DFT results

1. bixbyite In₂O₃, F(O)-Vac(In) pair, charge -1, spin 1/2, on the In site with 6 O at a mean 2.19 Å, about C1 symmetry, nucleus: In with 6 O at 2.08 to 2.22 Å, 2.17 Å from the atom with the most spin: r²SCAN on HSE06 geometries (remark: this charge is never the stable one; the isotropic part lacks core polarization) isotropic ¹¹⁵In hyperfine coupling a -110 MHz, axial ¹¹⁵In hyperfine coupling b (A∥ = a + 2b) -3.21 MHz